Calculated properties

The 197Au Mössbauer spectrum of MgCu2Au2 in C2/m was studied in r²SCAN, where its QS(Au) equals -0.82 mm/s, its principal component of the electric field gradient at the gold site equals -7.47 ×10²¹ V/m² and its ηQ(Au) equals 0.47.